Calculations on Ga2InP3 (space group I-4m2) (uniaxial [100] strain of -1.2%) with DFT (r2SCAN) yield an effective mass of electrons of 0.13 m0.

With DFT-PBE, we obtain for Ni4PtPd2Fe (space group P4mm) (uniaxial [001] strain of +0.75%) an average DOS within approximately ±0.2 eV of the Fermi level of 1.250 states/eV per atom, a near-EF spin polarization of -59.81 %, a largest local spin magnetic moment μ_spin of 3.029 Bohr magnetons, a strain energy per atom of 0.264 meV/atom and a uniaxial stress (tension positive) of 0.896 GPa.

Calculations on TiSn3O8 (space group Immm) (-1.5% uniaxial strain along [100]) with PET-MAD-S 1.6 (machine-learned potential) yield a lowest Γ-point phonon frequency excluding acoustic modes (imaginary reported as negative) of 98.27 cm^-1.

With PBE+D3(BJ), we obtain for Bi5SbTe6 (space group P3m1) an a-axis lattice constant of 4.402 Å, a lattice constant c of 23.76 Å, a ρ_calc of 8.048 g cm⁻³, a ⟨dNN⟩ of 3.086 Å, a shortest Bi–neighbor distance in the first coordination shell of 3.059 Å and a first-shell Bi bond distance (max.) of 3.250 Å.

Calculations on CuAl3 (space group Pm-3m) with SevenNet-0 (machine-learned potential) yield a volume per atom of 15.0 Å³ per atom.

With DFT (LDA), we obtain for Zn2SSe (space group R3m) (remark: doubtful: it includes the strain energy of another functional's geometry) a ΔE (vs. P3m1 phase) of -3.88 meV/atom.

With DFT-PBEsol, we obtain for Al3As2Sb (space group Cm) a formation enthalpy of -0.30 eV per atom.

Calculations on In4Sb3P (space group P-43m) with DFT (LDA) yield a ρ_calc of 5.695 g cm⁻³, a ⟨dNN⟩ of 2.656 Å, an a-axis lattice constant of 6.295 Å and a mean Sb-site bond distance (CN = 4) of 2.776 Å.

Calculations on rutile chromium(IV) oxide with hybrid DFT (HSE06) (remark: not the ground state) yield a magnetic moment of 0.00 μ_B/atom. In the lab, it shows a saturation moment per atom of 0.667 μB (rutile).

With DFT-PBEsol, we obtain for Pb3Cd2Se5 (space group C2/m) (-2% biaxial strain in the (001) plane) a theoretical minimum vertical band gap of 0.726 eV.

With DFT-PBEsol, we obtain for Cd2Bi (space group P63/mmc) (at 6 GPa) an average DOS within approximately ±0.2 eV of the Fermi level of 0.424 states/eV per atom.

With DFT (r2SCAN), we obtain for rutile-type tungsten(IV) oxide an average DOS within approximately ±0.2 eV of the Fermi level of 0.282 states/eV per atom.

With MACE-MPA-0 (machine-learned potential), we obtain for TiHfSr2O6 (space group Amm2) (remark: without LO-TO splitting) a maximum zone-center phonon frequency (no LO-TO splitting) of 778 cm^-1.

Calculations on ZnMgSe2 (space group P3m1) ((0001) plane strained biaxially by +2.4%, remaining dimensions unchanged) with hybrid DFT (HSE06) yield a theoretical minimum vertical band gap of 2.391 eV.

Calculations on AlGaPd6 (space group P4/mmm) (P = 1.5 GPa) with DFT-PBEsol yield a volume per atom of 14.2 Å³ per atom.

With RPBE, we obtain for Ni4Si3Ge (space group Pm) (-0.75% biaxial strain in the (010) plane) a theoretical Eg of 0.00 eV.

Calculations on Pb2SnSe2Te (space group P3m1) with DFT (LDA) yield a formation enthalpy of -0.42 eV per atom.

With DFT-PBE, we obtain for a two-dimensional crystal of platinum(IV) selenide (PtSe2) a theoretical minimum vertical band gap of 1.517 eV.

Calculations on β-tritin tetranitride (uniaxial [0001] strain of -2%) with DFT-PBE yield a volume per atom of 17.2 Å³ per atom.

Calculations on ZnPdTaZr (space group P4mm) with DFT-PBE yield an average DOS within approximately ±0.2 eV of the Fermi level of 0.978 states/eV per atom and an average electron speed at the Fermi level of 3.445 10⁵ m/s.

Calculations on KO3Br (space group R3m) ((0001) biaxial strain, ε = -3%) with GW (G₀W₀@PBE) yield a theoretical minimum vertical band gap of 6.540 eV.

With DFT-PBE, we obtain for CoFeB2 (space group Pmc2_1) an average DOS within approximately ±0.2 eV of the Fermi level of 0.543 states/eV per atom, a near-EF spin polarization of -60.85 % and a largest local spin magnetic moment μ_spin of 1.154 Bohr magnetons.

With rev-vdW-DF2, we obtain for SnZnO2 (space group P4mm) (P = 6 GPa) a lowest Γ-point phonon frequency excluding acoustic modes (imaginary reported as negative) of 147.8 cm^-1.

With DFT (r2SCAN), we obtain for Sc3GaO6 (space group R3) an a-axis lattice constant of 5.262 Å, a lattice constant c of 14.06 Å, a ρ_calc of 4.439 g cm⁻³, a ⟨dNN⟩ of 2.016 Å, a shortest Ga–neighbor distance in the first coordination shell of 1.962 Å and a first-shell Ga bond distance (max.) of 2.096 Å.

Calculations on HfSi2O6 (space group C2) with hybrid DFT (HSE06) yield a theoretical Eg of 6.72 eV.

With r²SCAN+rVV10, we obtain for a two-dimensional crystal of GaInS2 a theoretical Eg of 2.57 eV.

With DFT (LDA), we obtain for BST 50/50 (BaSrTi2O6) (space group Pmm2) (P = 3 GPa) (remark: doubtful) a theoretical Eg of 1.80 eV. Experiment gives Ba0.5Sr0.5TiO3 (alloy, Pm-3m) an optical gap of 3.96 eV (film).

Calculations on gallium monosulfide (GaS) (space group F-43m) with PBE+D3(BJ) yield a ρ_calc of 3.401 g cm⁻³, a ⟨dNN⟩ of 2.527 Å, an a-axis lattice constant of 5.836 Å and a min. NN distance for Ga of 2.527 Å. In the lab, GaS (hexagonal (lamellar), P63/mmc) shows a density of 3.86 g/cm³.

Calculations on ZrHf5N6 (space group P-62m) (uniaxial [0001] strain of +1.5%) with DFT-PBE yield an a-axis lattice constant of 5.467 Å, a lattice constant c of 5.541 Å, a ρ_calc of 12.36 g cm⁻³, a ⟨dNN⟩ of 2.280 Å, a shortest N–neighbor distance in the first coordination shell of 2.275 Å and a first-shell N bond distance (max.) of 2.307 Å.

Calculations on Hg5S2SeTe2 (space group I4mm) with optB88-vdW yield a formation enthalpy of -0.04 eV per atom.

With DFT (r2SCAN), we obtain for hcp Mg (space group P63/mmc) (at 1.5 GPa) a ρ × λ parallel to the c axis of 9.369 10⁻¹⁶ Ω m².

With EAM (force field), we obtain for AlCu3Ni (space group R3m) an elastic stiffness constant C44 of 21.39 GPa, a Poisson's ratio (Voigt–Reuss–Hill average) of 0.347, an aggregate compressional wave velocity VP of 4.123 km/s, a polycrystalline shear wave velocity of 1.996 km/s and a ΘD (elastic) of 287.2 K.